Computed values

(110)-oriented Ba2AuP surface [Fm-3m, #225], 16.5 Å thick film by DFT (PBEsol) → ionization potential 2.93 eV
Pd2Si [P31m], Ga substituting for Si (site 2 of 2), 1 in 9 by HSE06 hybrid DFT → substitution energy -0.02 eV